Simulation summary

formula  system  functional  remark  net Rh growth per cycle (100 °C) [atoms/nm²]  net Rh growth per cycle (200 °C) [atoms/nm²]  net Rh growth per cycle (300 °C) [atoms/nm²]  net Rh growth per cycle (400 °C) [atoms/nm²]
Rh thermal ALD on Rh(211) with an (EtCp)Rh(cod)–H2O pulse sequence  doses: 10 Pa for 2 s then 100 Pa for 10 s, with 5 s purges, cod: 1,5-cyclooctadiene  a mean-field microkinetic model on RPBE//rev-vdW-DF2 (worse than guessing on published processes)  this model missed its lab check; every site acts as a step edge in the model; the precursor already loosens a ligand as it lands; the model has no sink for the precursor's carbon, so any that stays limits growth; no growth of Rh; that may be false, as this functional puts deposition too far uphill  0.00  0.00  0.00  0.00